Simulation summary

triclinic Ca₂Be₄As₃P (space group P1), silicon dopant on an arsenic site (SiAs) (site 2 of 3), substituted fraction x = 1/15
functional: GGA-PBE
remark: doubtful
substitution energy: 1.8 eV

(110) tetragonal Ti-Ta-Ru compound TiTaRu₂ surface (space group P4/mmm), 6.6 Å slab
functional: PET-MAD-S 1.6 (machine-learned potential)
specific surface energy: 2.5 J m-2

HfZrO4 (space group I-4m2), (100) surface, 4.0 Å film
functional: HSE06@PBE
ionisation energy: 8.6 eV

(001) marcasite-type CrSb₂ surface, 6.3 Å slab
functional: GGA-PBE
remark: not the ground state
density of states within about 0.2 eV of the Fermi energy: 0.543 states/eV per atom
near-E_F spin polarization: 7.32 %
maximum local spin moment: 4.127 Bohr magnetons

WMo2SnTe8 (space group Pm), sheet, 1 layer
functional: DFT-LDA
density of states within about 0.2 eV of the Fermi energy: 0.453 states/eV per atom

trigonal Ga₄Al₂P₃As₃ (space group P3m1), neutral antisite phosphorus on the aluminum sublattice (PAl) (next to 4 P), supercell size: 36 atoms, reference: pure elements
functional: GGA-PBEsol
formation energy: 2.7 eV

tetragonal GdCuAs₂ (gadolinium copper arsenide) (space group P4/nmm), (100) surface plane, 5.9 Å slab
functional: GGA-PBE
specific surface energy: 1.1 J m-2

(112̄0) rhombohedral GaAlNAs surface (space group R3m), 7.1 Å slab
functional: PBE+D3
theoretical bandgap energy: 0.5 eV

NiSi2 (space group Fm-3m), (110) surface, 3.8 Å film
functional: DFT-LDA
vacuum work function: 4.6 eV
measured: NiSi2 (Fm-3m): work function = 5.03 eV

monoclinic Pb₂Ti₂P₃F₃ (space group P2/m)
functional: GGA-PBEsol
density of states within about 0.4 eV of the Fermi energy: 0.474 states/eV per atom

trigonal SnSTe (space group P3m1), antimony dopant on a tellurium site (SbTe) (site 2 of 2), substituted fraction x = 1/8
functional: r2SCAN+D3(BJ)
density of states within about 0.4 eV of the Fermi energy: 0.394 states/eV per atom

rhombohedral Pt₃Te₄S₂ (space group R3)
functional: GGA-PBEsol
ΔE_f: -0.4 eV/atom

cubic VNiSi (vanadium nickel silicide) (space group F4̄3m)
functional: MACE-MPA-0 (machine-learned potential)
VRH shear modulus G: 61.04 GPa
modulus of elasticity (Hill average): 163.3 GPa
elastic stiffness constant C11: 228.8 GPa
elastic stiffness constant C12: 136.9 GPa
elastic stiffness constant C44: 73.83 GPa

orthorhombic SrHfO₃ (strontium hafnium oxide) (space group Imma), bismuth dopant on a strontium site (BiSr), substituted fraction x = 1/6
functional: GGA-PBE
remark: doubtful
cell spin magnetic moment: 0.499 Bohr magnetons
maximum local spin moment: 0.192 Bohr magnetons

ScInN2 (space group P3m1), (11-20) surface, 3.6 Å film
functional: r²SCAN
ionisation energy: 4.6 eV

rhombohedral InGa₄P₅ (indium gallium phosphide) (space group R3m)
functional: GGA-PBEsol
transverse sound velocity v_t of the polycrystalline aggregate: 3.306 km s⁻¹
elastic-constant Debye temperature T_D: 395.6 K